DFT results

3C-GaP, (Si_Ga + Si_Ga) complex, charge +1, spin 1/2, about C2v symmetry, nucleus: Ga with 4 P at 2.34 to 2.37 Å, 3.86 Å from the atom with the most spin, mean of 2 alike
functional: HSE06 hybrid DFT
remark: the isotropic part lacks core polarization
smallest-magnitude principal value of the ⁶⁹Ga hyperfine tensor: 227 MHz
⁶⁹Ga principal hyperfine coupling constant (second largest in magnitude): 230 MHz
largest-magnitude principal value of the ⁶⁹Ga hyperfine tensor: 255 MHz

monoclinic Ga2O3, (Zn_Ga + Zn_Ga) complex, charge -1, spin 1/2, on the Ga site with 4 O at a mean 1.84 Å and the Ga site with 4 O at a mean 1.84 Å, about Cs symmetry, nucleus: Ga with 6 O at 1.93 to 2.08 Å, 1.97 Å from the atom with the most spin
functional: HSE06 hybrid DFT
remark: the isotropic part lacks core polarization
smallest-magnitude principal value of the ⁶⁹Ga hyperfine tensor: -65.9 MHz
⁶⁹Ga principal hyperfine coupling constant (second largest in magnitude): -67.2 MHz
largest-magnitude principal value of the ⁶⁹Ga hyperfine tensor: -67.9 MHz

wurtzite GaN, (O_N + Li_Ga) complex, charge +1, spin 1, about C1 symmetry, nucleus: Ga with 4 N at 1.93 to 1.95 Å, 1.95 Å from the atom with the most spin, the 3rd highest in isotropic coupling's size of 3 such
functional: HSE06 hybrid DFT
remark: the isotropic part lacks core polarization
smallest-magnitude principal value of the ⁶⁹Ga hyperfine tensor: -48.9 MHz
⁶⁹Ga principal hyperfine coupling constant (second largest in magnitude): -51.4 MHz
largest-magnitude principal value of the ⁶⁹Ga hyperfine tensor: -52.3 MHz

zinc-blende GaAs (F-43m), Mg on Ga's site next to interstitial H, charge -1, spin 1/2, about Cs symmetry, nucleus: Ga with 4 As at 2.41 to 2.47 Å, 4.86 Å from the atom with the most spin
functional: HSE06 hybrid DFT
remark: this charge is never the stable one; not fully relaxed; the isotropic part lacks core polarization
smallest-magnitude principal value of the ⁶⁹Ga hyperfine tensor: 190 MHz
⁶⁹Ga principal hyperfine coupling constant (second largest in magnitude): 191 MHz
largest-magnitude principal value of the ⁶⁹Ga hyperfine tensor: 206 MHz